r2SCAN gives Ni2 Ti1 Zn1 in Fm-3m an atomic volume of 12.3 Å3/atom.
MACE-MPA-0 (machine-learned potential) gives Ba2 O6 Sc1 Ta1 in Pmm2 (uniaxial ε_[100] = +3%, ε_⊥ = 0) an E(ε) − E(0) of 10.49 meV atom⁻¹ and an applied uniaxial stress (σ > 0 for tension) of 7.302 GPa.
r2SCAN predicts that alpha-Co in P63/mmc has an average DOS within approximately ±0.2 eV of the Fermi level of 0.803 states/eV per atom, an average electron speed at the Fermi level of 3.934 10⁵ m/s, a spin polarization P close to the Fermi level of -69.40 % and a largest on-site spin moment of 1.806 Bohr magnetons. In the lab, it shows an ordered moment of 1.72 μB (for Co, 0 K, neutron diffraction).
LAK predicts that PdPt2NiSi4 in Pm (at 2 GPa) has a calculated E_gap of 0.00 eV.
CHGNet 0.3.0 (machine-learned potential) predicts that Mn1 O6 Sn1 Sr2 in P-3m1 (remark: not the ground state) has an atomic volume of 14.6 Å3/atom.
PBE+D3(BJ) predicts that W2Nb2Se7Te in Pm (+1.5% biaxial strain in the (001) plane) has an average DOS within approximately ±0.4 eV of the Fermi level of 0.462 states/eV per atom, an E(ε) − E(0) of 5.404 meV atom⁻¹ and an avg. in-plane stress (+ = tension) of 2.784 GPa.
PBE+D3(BJ) gives Ir1 P4 in Immm an average DOS within approximately ±0.2 eV of the Fermi level of 0.276 states/eV per atom.
HSE06 predicts that ordered Mg0.75Zn0.25O in Pm-3m has a calculated minimum vertical band gap of 5.241 eV.